triclinic ordered HfS₂Br₁.₅Cl₀.₅ [P1, triclinic] by DFT-LDA (remark: doubtful: it includes the strain energy of another functional's geometry) → energy of mixing from HfS2Br2 and HfS2Cl2 in the P-1 structure 1.866 meV/atom